Simulation summary

Calculations on Li7MgMn6S7Br7 (P3) with r²SCAN+U+rVV10 yield a site magnetic moment (max.) of 4.30 Bohr magnetons, a magnetization of 0.00 T and a ferromagnetic stabilization energy relative to the lowest competing magnetic order of -59 meV per magnetic atom.
Calculations on Cr3TbCa2Te4 (P4mm, #99) with r2SCAN meta-GGA (remark: 4f moments left out; the magnetic order is undecided) yield a site magnetic moment (max.) of 4.11 Bohr magnetons, a magnetization of 0.22 T, an absolute spin polarisation at the Fermi level of 29 % and a ferromagnetic stabilization energy relative to the lowest competing magnetic order of -309 meV per magnetic atom.
Calculations on Sc4FeMn3Cu4Lu4O20 (Cm, #8) with r²SCAN+U yield a site magnetic moment (max.) of 3.86 Bohr magnetons, a magnetization of 0.00 T and a ferromagnetic stabilization energy relative to the lowest competing magnetic order of -98 meV per magnetic atom.
Calculations on AgCoGe (Pnma, #62) with r2SCAN meta-GGA (remark: the magnetic order is undecided) yield a site magnetic moment (max.) of 0.33 Bohr magnetons, a magnetization of 0.00 T, an absolute spin polarisation at the Fermi level of 0.00 % and a ferromagnetic stabilization energy relative to the lowest competing magnetic order of -1 meV per magnetic atom.
Calculations on Ni2ZrO5 (R-3m) with r²SCAN+U yield a site magnetic moment (max.) of 1.77 Bohr magnetons, a magnetization of 0.00 T and a ferromagnetic stabilization energy relative to the lowest competing magnetic order of -77 meV per magnetic atom.
Calculations on Cu2Mn (Pmma, #51) with r2SCAN meta-GGA yield a site magnetic moment (max.) of 3.68 Bohr magnetons, a magnetization of 0.00 T, an absolute spin polarisation at the Fermi level of 0.00 % and a ferromagnetic stabilization energy relative to the lowest competing magnetic order of -277 meV per magnetic atom.
With r2SCAN meta-GGA, we obtain for GaCuPt2Fe4 (I4/mmm, #139) a site magnetic moment (max.) of 3.01 Bohr magnetons, a magnetization of 1.34 T, an absolute spin polarisation at the Fermi level of 49 % and a ferromagnetic stabilization energy relative to the lowest competing magnetic order of 51 meV per magnetic atom.
With r²SCAN+rVV10, we obtain for CrMnZnTe3 (Pm, #6) (remark: the magnetic order is undecided) a site magnetic moment (max.) of 4.47 Bohr magnetons, a magnetization of 0.68 T, an absolute spin polarisation at the Fermi level of 69 % and a ferromagnetic stabilization energy relative to the lowest competing magnetic order of 2 meV per magnetic atom.